{"formula": "Cd3TeSe2", "sg": "#43", "case": "(001) slab, outermost layer a half layer of Cd, subsurface TeSe2, from the bulk band edges", "xc": "HSE06", "VBM depth below vacuum [eV]": 5.74}